First-principles data

Within r²SCAN, ZrB12 (space group Fm-3m) (+2.4% biaxial strain in the (111) plane) is found to have a lowest zone-center optical phonon frequency (negative if imaginary) of 170.2 cm^-1. tetragonal UCo2Ge2 (space group No. 139) (biaxial ε∥ = +1.6%, (001) plane) was studied in SevenNet-l3i5 (machine-learned potential), where its lowest zone-center optical phonon frequency (negative if imaginary) equals 35.17 cm^-1. Within vdW-DF, orthorhombic NiAl3 (space group No. 47) (biaxial ε∥ = -1.6%, (001) plane) is found to have a lowest zone-center optical phonon frequency (negative if imaginary) of 105.9 cm^-1. Within PET-MAD-S 1.6+D3(BJ) (machine-learned potential), C28H24N2O4S4 (space group P-1) is found to have a lowest zone-center optical phonon frequency (negative if imaginary) of 34.59 cm^-1. Within PBEsol, monoclinic YScTl2Se4 (space group No. 10) is found to have a lowest zone-center optical phonon frequency (negative if imaginary) of 33.51 cm^-1. tetragonal MgRu2CoC (space group No. 123) was studied in SevenNet-l3i5 (machine-learned potential), where its lowest zone-center optical phonon frequency (negative if imaginary) equals -101.9 cm^-1. Within PET-OMat-S (machine-learned potential), tetragonal CdZn4Se5 (space group No. 139) is found to have a lowest zone-center optical phonon frequency (negative if imaginary) of -71.76 cm^-1. Within SevenNet-0 (machine-learned potential), monoclinic Al5BP6 (space group No. 12) is found to have a lowest zone-center optical phonon frequency (negative if imaginary) of -308.6 cm^-1. hexagonal Cs2AgAuS2 (space group No. 187) was studied in vdW-DF3-opt1, where its lowest zone-center optical phonon frequency (negative if imaginary) equals 38.18 cm^-1. Within PBEsol, Nb2FeNi9 (space group P4/mmm) is found to have a lowest zone-center optical phonon frequency (negative if imaginary) of 103.2 cm^-1. cubic Ba2BiAsO6 (space group No. 225) was studied in r²SCAN, where its lowest zone-center optical phonon frequency (negative if imaginary) equals 60.15 cm^-1. Sn4C5 (space group C2/m) was studied in SevenNet-l3i5 (machine-learned potential), where its lowest zone-center optical phonon frequency (negative if imaginary) equals 80.63 cm^-1. HfCr4Ga3 (space group P4/mmm) was studied in PBEsol, where its lowest zone-center optical phonon frequency (negative if imaginary) equals 85.53 cm^-1. orthorhombic Hf2Si2CGe3 (space group No. 35) was studied in PET-OMAD-S (machine-learned potential), where its lowest zone-center optical phonon frequency (negative if imaginary) equals -52.77 cm^-1. Within PET-OMat-S (machine-learned potential), cubic MnPt2Sb (space group No. 225) is found to have a lowest zone-center optical phonon frequency (negative if imaginary) of 48.56 cm^-1. hexagonal TaGeSe2 (space group No. 194) was studied in HSE06, where its lowest zone-center optical phonon frequency (negative if imaginary) equals 17.60 cm^-1. Within PBEsol, SrGeS2 (space group P4/mmm) is found to have a lowest zone-center optical phonon frequency (negative if imaginary) of -185.6 cm^-1. C6H4S4 (space group P-1) (at 1 GPa) was studied in r2SCAN+D3(BJ), where its lowest zone-center optical phonon frequency (negative if imaginary) equals 29.17 cm^-1. Within rVV10, triclinic C7H6N4O (space group No. 2) is found to have a lowest zone-center optical phonon frequency (negative if imaginary) of 51.87 cm^-1. La4NbAs2Te (space group P2/m) was studied in PBEsol, where its lowest zone-center optical phonon frequency (negative if imaginary) equals -38.44 cm^-1. monoclinic PtPd2Ni6 (space group No. 12) was studied in MACE-MPA-0 (machine-learned potential), where its lowest zone-center optical phonon frequency (negative if imaginary) equals 85.32 cm^-1. orthorhombic HfCr2N (space group No. 65) was studied in SevenNet-l3i5 (machine-learned potential), where its lowest zone-center optical phonon frequency (negative if imaginary) equals 60.50 cm^-1. Within PET-OMAD-S (machine-learned potential), orthorhombic PtAuPb2 (space group No. 51) is found to have a lowest zone-center optical phonon frequency (negative if imaginary) of 19.44 cm^-1. TbPdAl5 (space group P4/mmm) was studied in r²SCAN, where its lowest zone-center optical phonon frequency (negative if imaginary) equals 129.3 cm^-1.